[r²SCAN+rVV10 with HSE06 band edges] rhombohedral MoS2, tantalum in an interstitial position (Ta_i), in the growth that favours it most, with chemical potentials relative to the elements of -0.97 eV for Ta (remark: a lower state may be missing; not checked against measurements): formation energy at the VBM for charge state +2 = 2.30 eV, formation energy at the VBM for charge state +1 = 2.94 eV, formation energy at the VBM for charge state 0 = 4.22 eV, formation energy (EF = Eg/2) = 3.65 eV
[r²SCAN with HSE06 band edges] rhombohedral YOF [R-3m], interstitial Si, in the growth that favours it most, with chemical potentials relative to the elements of 0 eV for Si (remark: a lower state may be missing; not checked against measurements): formation energy at the VBM for charge state +2 = -2.49 eV, formation energy at the VBM for charge state +1 = 2.29 eV, formation energy at the VBM for charge state 0 = 7.06 eV, formation energy at the VBM for charge state -1 = 12.29 eV, formation energy at the VBM for charge state -2 = 17.04 eV